{"formula": "gaseous TiF4(NMe3)⁻", "case": "doublet, anion of: tetrafluoro(trimethylamine)titanium", "xc": "ωB97X-D3(BJ)", "energy of zero-point vibrations [eV]": 3.559}
{"formula": "gaseous MoMeF3⁻", "case": "quartet, anion of: trifluoro(methyl)molybdenum", "xc": "ωB97X-D3(BJ)", "energy of zero-point vibrations [eV]": 1.075, "ω_min (harmonic) [1/cm]": 32, "largest harmonic wavenumber [1/cm]": 3093}
{"formula": "gaseous AlOCl2", "case": "name: dichlorooxoaluminium", "xc": "ωB97X-D3(BJ)", "energy of zero-point vibrations [eV]": 0.153}
{"formula": "gaseous Mg(allyl)2", "case": "name: bis(allyl)magnesium", "xc": "ωB97X-D3(BJ)", "energy of zero-point vibrations [eV]": 3.751}
{"formula": "gaseous RhO⁺", "case": "triplet, cation of: rhodium monoxide", "xc": "ωB97X-D3(BJ)", "energy of zero-point vibrations [eV]": 0.065, "harmonic frequency ωe [1/cm]": 1044}
{"formula": "gaseous Si(OH)2(OEt)2⁺", "case": "doublet, cation of: diethoxydihydroxysilane", "xc": "ωB97X-D3(BJ)", "energy of zero-point vibrations [eV]": 4.573}
{"formula": "gaseous HfCl3(acac)", "case": "name: (acetylacetonato)trichlorohafnium", "xc": "ωB97X-D3(BJ)", "energy of zero-point vibrations [eV]": 3.188}
{"formula": "gaseous Ge(SMe)4", "case": "name: tetrakis(methanethiolato)germane", "xc": "ωB97X-D3(BJ)", "energy of zero-point vibrations [eV]": 4.336}
{"formula": "gaseous GaCl3(C2H4)⁻", "case": "doublet, anion of: trichloro(ethylene)gallium", "xc": "ωB97X-D3(BJ)", "energy of zero-point vibrations [eV]": 1.483}
{"formula": "gaseous AsHBr⁺", "case": "singlet, cation of: bromohydridoarsenic", "xc": "ωB97X-D3(BJ)", "energy of zero-point vibrations [eV]": 0.214}
{"formula": "gaseous Ta(NtBu)Br3⁻", "case": "doublet, anion of: tribromo(tert-butylimido)tantalum", "xc": "ωB97X-D3(BJ)", "energy of zero-point vibrations [eV]": 3.502}
{"formula": "gaseous APTES⁺", "case": "doublet, cation of: (3-aminopropyl)triethoxysilane", "xc": "ωB97X-D3(BJ)", "energy of zero-point vibrations [eV]": 8.940}
{"formula": "gaseous AlCl(AsH3)⁻", "case": "doublet, anion of: (arsine)chloroaluminium", "xc": "ωB97X-D3(BJ)", "energy of zero-point vibrations [eV]": 0.629, "largest harmonic wavenumber [1/cm]": 2247}
{"formula": "gaseous MgH(NHMe)", "case": "name: hydrido(methylamido)magnesium", "xc": "ωB97X-D3(BJ)", "energy of zero-point vibrations [eV]": 1.588, "ω_min (harmonic) [1/cm]": 145, "largest harmonic wavenumber [1/cm]": 3589}
{"formula": "gaseous WCpH2⁺", "case": "triplet, cation of: (cyclopentadienyl)dihydridotungsten", "xc": "ωB97X-D3(BJ)", "energy of zero-point vibrations [eV]": 2.734}
{"formula": "gaseous c-C5F10⁻", "case": "doublet, anion of: decafluorocyclopentane", "xc": "ωB97X-D3(BJ)", "energy of zero-point vibrations [eV]": 1.504}
{"formula": "gaseous SrMe2⁺", "case": "doublet, cation of: dimethylstrontium", "xc": "ωB97X-D3(BJ)", "energy of zero-point vibrations [eV]": 1.773}
{"formula": "gaseous AuCl(NH3)⁺", "case": "doublet, cation of: amminechlorogold", "xc": "ωB97X-D3(BJ)", "energy of zero-point vibrations [eV]": 1.079, "ω_min (harmonic) [1/cm]": 72, "largest harmonic wavenumber [1/cm]": 3586}
{"formula": "gaseous AlH(iPr)⁺", "case": "singlet, cation of: hydrido(isopropyl)aluminium", "xc": "ωB97X-D3(BJ)", "energy of zero-point vibrations [eV]": 2.719}
{"formula": "gaseous Ru(EtCp)Me(CO)", "case": "name: carbonyl(ethylcyclopentadienyl)(methyl)ruthenium", "xc": "ωB97X-D3(BJ)", "energy of zero-point vibrations [eV]": 5.071}
{"formula": "gaseous MoO2Cl(OH)⁺", "case": "doublet, cation of: chloro(hydroxo)dioxomolybdenum", "xc": "ωB97X-D3(BJ)", "energy of zero-point vibrations [eV]": 0.556, "ω_min (harmonic) [1/cm]": 173, "largest harmonic wavenumber [1/cm]": 3779}
{"formula": "gaseous Ir(NO)⁻", "case": "doublet, anion of: nitrosyliridium", "xc": "ωB97X-D3(BJ)", "energy of zero-point vibrations [eV]": 0.167}
{"formula": "gaseous CoI(CO)⁺", "case": "quartet, cation of: carbonyliodocobalt", "xc": "ωB97X-D3(BJ)", "remark": "a ground state's spin is unsure", "energy of zero-point vibrations [eV]": 0.222, "ω_min (harmonic) [1/cm]": 45, "largest harmonic wavenumber [1/cm]": 2332}
{"formula": "gaseous Cu(OH)⁺", "case": "doublet, cation of: hydroxocopper", "xc": "ωB97X-D3(BJ)", "energy of zero-point vibrations [eV]": 0.293}
{"formula": "gaseous SeMe(NHMe)⁻", "case": "doublet, in loosely held pieces, anion of: methyl(methylamido)selenium", "xc": "ωB97X-D3(BJ)", "remark": "the ion is at best metastable", "energy of zero-point vibrations [eV]": 2.367}
{"formula": "gaseous InMe2(CF3)⁻", "case": "doublet, anion of: dimethyl(trifluoromethyl)indium", "xc": "ωB97X-D3(BJ)", "energy of zero-point vibrations [eV]": 2.231}
{"formula": "gaseous C3F8⁻", "case": "doublet, much stretched, anion of: octafluoropropane", "xc": "ωB97X-D3(BJ)", "remark": "the ion is at best metastable", "energy of zero-point vibrations [eV]": 1.015}
{"formula": "gaseous Mo(CO)3(PF3)", "case": "name: tricarbonyl(trifluorophosphine)molybdenum", "xc": "ωB97X-D3(BJ)", "energy of zero-point vibrations [eV]": 0.981}
{"formula": "gaseous SiF3(SH)⁻", "case": "doublet, in loosely held pieces, anion of: trifluoro(sulfanyl)silane", "xc": "ωB97X-D3(BJ)", "energy of zero-point vibrations [eV]": 0.336, "ω_min (harmonic) [1/cm]": 102, "largest harmonic wavenumber [1/cm]": 867}
{"formula": "gaseous AlCpH⁺", "case": "singlet, cation of: (cyclopentadienyl)hydridoaluminium", "xc": "ωB97X-D3(BJ)", "energy of zero-point vibrations [eV]": 2.516}
{"formula": "gaseous Si(CF3)⁻", "case": "triplet, anion of: (trifluoromethyl)silicon", "xc": "ωB97X-D3(BJ)", "energy of zero-point vibrations [eV]": 0.349, "ω_min (harmonic) [1/cm]": 239, "largest harmonic wavenumber [1/cm]": 1113}
{"formula": "gaseous ZnMe(NCO)⁺", "case": "doublet, cation of: (isocyanato)(methyl)zinc", "xc": "ωB97X-D3(BJ)", "energy of zero-point vibrations [eV]": 1.290, "ω_min (harmonic) [1/cm]": 43, "largest harmonic wavenumber [1/cm]": 3189}